We ran r2SCAN on Al on the Si site paired with the H interstitial in hafnon (HfSiO₄) (minimum-energy configuration at every charge state) (remark: the pair may not be bound; not checked against measurements) and found that its relaxation volume for q = -2, EF at the VBM is 9.0 Å^3, its defect relaxation volume in charge state -2 at EF = E_CBM is 1.1 Å^3, its strain derivative of the defect formation energy, dE_f/dε, for biaxial tension in the (001) plane, q = -2, EF at the VBM is -33 meV/%, its strain sensitivity of the defect formation energy under [100] uniaxial tensile stress, signed minimum over orientations (q = -2, Fermi level at VBM) is -27 meV/% and its max ∂E_form/∂ε for [100] uniaxial stress, tension positive, maximum taken over orientations, charge state q = -2, εF = VBM is -4 meV/%.

When wurtzite Zn0.67Mg0.33O with Na on 8.33% of the cation sites and compensating vacancies on 4.17% of the O sites (stress-free, one quasi-random Zn28Mg16Na4O46 cell) is calculated with LDA (remark: not checked against measurements), the a-axis lattice parameter is 3.237 Å and the lattice parameter c is 5.136 Å.

When a Ga atom (bonded to 4 O; 2.38 Å from the defect) at interstitial H (charge -1; as a hydroxyl; nearest metals Ga at 2.4 Å, Ga at 2.4 Å, In at 3.0 Å, In at 3.0 Å and Zn at 3.3 Å) in amorphous oxide with a metal composition of In:Ga:Zn = 3:1:1 is calculated with r2SCAN (remark: not checked against measurements; a learned potential made the glass; metals trap two of the electrons, and in HSE06 such forms are almost never as stable as charge +1; includes a lasting rearrangement of the glass; without the cell's charged background, about 0.2 eV higher per unit of positive charge; with the core hole its sign may differ), the initial-state contribution to the Ga 1s binding energy shift from the average over Ga atoms in the defect-free film is 0.14 eV and the Ga 1s BE shift (initial state only, same atom, defective minus pristine) is -0.22 eV.

We ran ωB97M-V/C-PCM//B3LYP-D4 on the aqueous cleavage of the Ti-N bond of Ti(OOH)(OH)2-NHTi(OH)3 (a cluster model of titanium nitride in peroxide) by H2O2 (keeping its O-O bond) (explicit solvation by 3 further H2O, 1 mol dm⁻³ etchant, mechanism in which the metal first coordinates the new ligand) (remark: this method missed its lab check; the change with temperature is unreliable; the vibrations don't confirm a saddle; the metal has fewer neighbors than in many solids, so may react far more easily than its film; the metal may hold too few waters; ωB97M-V's barriers on metals are below measured ones; forms with a further bridge, which can be much lower, were left out) and found that its log10 of the Eyring rate constant per bond (s⁻¹) at 80 °C and 1 M etchant is 4.7.

We ran RPBE on Co-segregated Rh(111)/Ti(0001) coincidence interface (Γ = 1/1.00 atoms/nm², 16:13 interface supercell, twisted by 13.9°, Ti lattice strained 1.6% and 1.6%) (remark: the same calculation in r2SCAN missed its lab check; an idealized interface, with no sites tried inside the Ti; a lower structure may exist; the conductor would break within itself first) and found that its change in ideal work of separation per segregant atom, Rice-Wang thermodynamic model, segregant on the Rh fracture surface (negative if embrittling) is -0.12 eV.

We ran harmonic transition-state theory on RPBE//rev-vdW-DF2 on the reaction SiH3CH3* → SiH2CH3* + H* on Si-terminated IrSi(011) (axes b < a < c) precovered with 2.5 CH2CHCH2 per nm² (supercell area of 1.57 nm²) (remark: any barrier to entering the layer is left out) and found that its decadic logarithm of the reactive sticking coefficient at 300 °C in the absence of blocking by the layer is -13.3.

When interstitial H at the Σ5 (310)[001] symmetric tilt grain boundary in fcc Cu (one H atom per 0.20 nm² of boundary, pulled along its normal at 0 K with the lateral lattice held, 40-site bicrystal 3.6 Å across at its narrowest with boundaries 12 Å apart) is calculated with r2SCAN (remark: not checked against measurements), the gain in theoretical tensile strength over the clean boundary (negative if weakened) is -12.5 %.

We ran r2SCAN on O on Sb's site at the Ga core of the 30° Shockley partial in GaSb [F-43m] (Burgers vector 1/6⟨112⟩, line along ⟨110⟩, glide plane (111), core structure: glide set, with its core atoms paired along the line, one defect per 17.3 Å of line) (remark: this method missed its lab check in Si; includes the potential of a charged line, which depends on the cell) and found that its defect–dislocation binding energy at midgap EF, q = +1 at the core and q = -1 in the bulk, positive for attraction is 0.95 eV, its binding energy to the dislocation in charge state +1 (positive = attractive) is 1.03 eV and its binding energy to the dislocation in charge state -1 (positive = attractive) is 0.65 eV.